{"compound": "wurtzite AlN", "space_group": "P63mc", "system": "Y on Al's site next to Zn on Al's site, charge 0, spin 1/2, about Cs symmetry, nucleus: Zn with 4 N at 1.97 to 2.07 Å, part of the defect, 2.07 Å from the atom with the most spin", "method": "HSE06", "remark": "the isotropic part lacks core polarization", "principal ⁶⁷Zn hyperfine value (smallest in size) [MHz]": -25.3, "principal ⁶⁷Zn hyperfine value (middle in size) [MHz]": -37.5, "principal ⁶⁷Zn hyperfine value (largest in size) [MHz]": -42.8}
{"compound": "ZnO", "system": "silver–aluminum defect pair (Ag_{Zn}–Al_{Zn}), charge +1, spin 1/2, about C1 symmetry, nucleus: Zn with 4 O at 1.96 to 1.99 Å, 3.36 Å from the atom with the most spin", "method": "HSE06", "remark": "the isotropic part lacks core polarization", "principal ⁶⁷Zn hyperfine value (smallest in size) [MHz]": -4.90, "principal ⁶⁷Zn hyperfine value (middle in size) [MHz]": -6.87, "principal ⁶⁷Zn hyperfine value (largest in size) [MHz]": -7.57}